formula & system & theory & remark & result \\
\hline
(2×1)-reconstructed Si(100) surface with each dimer atom capped by a single Cl & etch step (*O)(*Si)(*SiCl)SiCl + Cl2(g) → (*O)(*Si)SiCl2 + *SiCl2 (Cl2 breaking the Si-Si dimer bond; O inserted in one of its back bonds), simulation box with 1.18 nm² in-plane area & transition-state theory on RPBE//r2SCAN+rVV10 & r2SCAN+rVV10 missed its lab check on barriers; a lower path may exist & log₁₀ of the barrier-crossing rate (s⁻¹ per free site) from the gas phase at 25 °C and 1 Torr -18.1; log₁₀ of the barrier-crossing rate (s⁻¹ per free site) from the gas phase at 250 °C and 1 Torr -9.3; log₁₀ of the barrier-crossing rate (s⁻¹ per free site) from the gas phase at 600 °C and 1 Torr -4.4 \\
amorphous SiO2 with 4.1 Si-CH3 per nm² & etch step (*O)3Si(CH3) + HF(g) → (*O)3SiF + CH4(g) (HF replacing CH3), bonded neighbors of one Si in the initial state: O (1.62 Å), O (1.64 Å), O (1.67 Å), C (1.85 Å), lateral cell area 1.45 nm² & transition-state theory on HSE06-D3(BJ)//r2SCAN+rVV10 & r2SCAN+rVV10 missed its lab check on barriers; may include the release of crowding strain; one patch of a glass that a learned potential made; one site of one small amorphous model & log10 r (r in s⁻¹ per free site) from the gas phase at 1 Torr, 25 °C -22.6; log10 r (r in s⁻¹ per free site) from the gas phase at 1 Torr, 250 °C -12.0; log10 r (r in s⁻¹ per free site) from the gas phase at 1 Torr, 600 °C -6.3; log10 of the rate coefficient in s⁻¹ for crossing the activation barrier from the adsorbed state, 25 °C -19.2; log10 of the rate coefficient in s⁻¹ for crossing the activation barrier from the adsorbed state, 250 °C -6.0; log10 of the rate coefficient in s⁻¹ for crossing the activation barrier from the adsorbed state, 600 °C 0.9 \\
β-Si3N4(0001) with 6.0 NH2 and 6.0 NH per nm² & etch step (*N)2(*NH)SnF + HF(g) → (*N)2SnF2···*NH2 (HF adding across the Sn-N back bond (to *NH); Sn in place of the reacting Si atom), 1.50 nm² cell & transition-state theory on HSE06-D3(BJ)//r2SCAN+rVV10 with a ωB97M-V cluster correction & r2SCAN+rVV10 missed its lab check on barriers; the saddle may be that of another motion & log₁₀ of the barrier-crossing rate (s⁻¹ per free site) from the gas phase at 250 °C and 1 Torr 1.3; log₁₀ of the barrier-crossing rate (s⁻¹ per free site) from the gas phase at 600 °C and 1 Torr 1.6; log₁₀[k(25 °C)/s⁻¹] for reaction from the adsorbed complex -1.5; log₁₀[k(250 °C)/s⁻¹] for reaction from the adsorbed complex 4.4; log₁₀[k(600 °C)/s⁻¹] for reaction from the adsorbed complex 7.5 \\
H-passivated Ge(111) & reaction BCl3(g) + H* → BCl2* + HCl(g) (exchange with a surface group; the two bonds swap partners) at a surface Ge atom, slab model with a 1.25 nm² lateral cell & transition-state theory on ωB97M-V//r2SCAN+rVV10 & not checked against measurements & log10 r (r in s⁻¹ per free site), from the gas phase at 1 Torr and 300 °C -10.2; log10 r (r in s⁻¹ per free site), from the gas phase at 1 Torr and 400 °C -8.3; log10 r (r in s⁻¹ per free site), from the gas phase at 1 Torr and 500 °C -6.9 \\
otherwise hydrogen-covered Si$_{0.5}$Ge$_{0.5}$(001)-(2×1) surface, epitaxially strained to the Si lattice parameter (−2.0%) & reaction SiH2Cl2(g) → SiH2Cl* + Cl* (dissociative adsorption; SiH2Cl goes to the Ge atom and Cl to the Si atom) at the two atoms of one dimer (bare Si and bare Ge), slab model with a 2.36 nm² lateral cell & transition-state theory on rev-vdW-DF2//r2SCAN+rVV10 & r2SCAN+rVV10 missed its lab check on barriers; a barrierless path may exist; one random arrangement of the alloy & log10 r (r in s⁻¹ per free site), from the gas phase at 1 Torr and 400 °C 1.4; log10 r (r in s⁻¹ per free site), from the gas phase at 1 Torr and 600 °C 1.4; log10 r (r in s⁻¹ per free site), from the gas phase at 1 Torr and 800 °C 1.4; log10 r (r in s⁻¹ per free site), from the gas phase at 1 Torr and 1000 °C 1.5; lg(k/s⁻¹), adsorbed state → TS, at 400 °C 9.9; lg(k/s⁻¹), adsorbed state → TS, at 600 °C 10.3 \\
MoO$_3$(010) (α phase, bare surface) & ligand transfer O* + TiF4 → O-TiF3* + F*, which hands F to a top Mo atom (originally bonded to 6 O), periodic surface cell, 1.29 nm² in area & transition-state theory on r2SCAN+rVV10 & not checked against measurements; a lower path may exist; the slab may be too thin & log10 r (r in s⁻¹ per free site) from the gas phase at 1 Torr, 150 °C -4.5; log10 r (r in s⁻¹ per free site) from the gas phase at 1 Torr, 250 °C -3.4; log10 r (r in s⁻¹ per free site) from the gas phase at 1 Torr, 350 °C -2.6; log10 of the rate coefficient in s⁻¹ for crossing the activation barrier from the adsorbed state, 150 °C 1.0; log10 of the rate coefficient in s⁻¹ for crossing the activation barrier from the adsorbed state, 250 °C 3.1; log10 of the rate coefficient in s⁻¹ for crossing the activation barrier from the adsorbed state, 350 °C 4.6 \\
bare AlN(10$\bar{1}$0) slab & etch step CHF3(g) → CF2 (near the surface, with no covalent bond to it) + F (on 1 Al) + H (on 1 N) (CHF3 breaking its C-F bond), simulation box with 0.93 nm² in-plane area & transition-state theory on RPBE//r2SCAN+rVV10 & not checked against measurements & log₁₀ of the barrier-crossing rate (s⁻¹ per free site) from the gas phase at 250 °C and 1 Torr 1.1; log₁₀ of the barrier-crossing rate (s⁻¹ per free site) from the gas phase at 600 °C and 1 Torr 1.7 \\
otherwise H-saturated 4H-SiC(11$\bar{2}$0) & reaction SiF4(g) → SiF3* + F* (dissociative adsorption; SiF3 goes to the C atom and F to the Si atom) at two bonded surface atoms (bare Si and bare C), slab model with a 1.07 nm² lateral cell & transition-state theory on rev-vdW-DF2//r2SCAN+rVV10 & r2SCAN+rVV10 missed its lab check on barriers & log10 r (r in s⁻¹ per free site), from the gas phase at 1 Torr and 1100 °C 2.1; log10 r (r in s⁻¹ per free site), from the gas phase at 1 Torr and 1350 °C 2.2; log10 r (r in s⁻¹ per free site), from the gas phase at 1 Torr and 1600 °C 2.3 \\